Simulation summary

Li23Sr6 (Fm-3m, #225), (111) surface plane, terminated by 3 Li over 3 Sr by r²SCAN → work function Φ 2.76 eV
CPrRh3 (Pm-3m, #221), (100) surface plane, terminated by PrRh over Rh2C by r²SCAN → work function Φ 3.15 eV
Ca2FO6Ta2 (Fd-3m, #227), (111) surface plane, terminated by 3 O over F by r²SCAN → work function Φ 3.40 eV
B4Co2Ti (Immm, #71), (101) surface plane, terminated by a half-occupied layer of Ti over B by r²SCAN → work function Φ 4.21 eV
CsCl-type MgPd (Pm-3m), (100) surface, ending in Mg over Pd by r²SCAN → work function Φ 3.10 eV
AlY2 (Pnma, #62), (101) surface plane, terminated by Y over Al and 2 Y by r²SCAN → work function Φ 3.33 eV
C2Nb2Zr (Immm, #71), (001) surface plane, terminated by Zr over C by r²SCAN → work function Φ 2.99 eV
Ru2Y5 (C2/c, #15), (110) surface plane, terminated by Y over Ru by r²SCAN → work function Φ 2.94 eV
Nb2P5 (Pnma, #62), (101) surface plane, terminated by a half-occupied layer of P over P, 2 P, Nb, a half-occupied layer of P and Nb by r²SCAN → work function Φ 5.28 eV
Ca2GaIn9 (P4/mmm, #123), (101) surface plane, terminated by a half-occupied layer of In over In (out of InGa) and 2 In by r²SCAN → work function Φ 4.05 eV
Hf5NSi3 (P63/mcm, #193), (0001) surface plane, terminated by N (out of Hf2N) over Hf3Si3 by r²SCAN → work function Φ 4.40 eV
Nb3S5 (P1, #1), (21-2) surface plane, terminated by 2 Nb (out of 5 Nb) over 5 S by r²SCAN → work function Φ 3.60 eV